PET-OMAD-S (machine-learned potential) gives an AlAu(010) slab (P21/m, No. 11) (thickness t = 8.7 Å) a surface energy per unit area of 1.24 J/m2.
r2SCAN predicts that a Sb dopant on a Ta site (Sb_{Ta}) in Nb2Ta4N3 (C2/m, No. 12) (doped with 8.33% antimony) has a length of lattice vector a of 5.331 angstrom, a unit-cell edge length b of 9.240 angstrom, a c of 4.973 angstrom, an average of the 3 shortest interatomic distances from the doping site of 2.484 angstrom and a ΔV_atom/V_atom of 1.715 %.